Computed values

## Al₄BAs₄Sb (Cm), zinc-for-aluminum substitution (Zn(Al)) (site 3 of 4), 12.5% Zn doping
r²SCAN results
lattice constant a: 20.78 Å
lattice constant b: 3.849 Å
lattice constant c: 5.703 Å
mean distance from the doped site to its 4 nearest neighbours: 2.438 Å
change in volume per atom: -0.792 %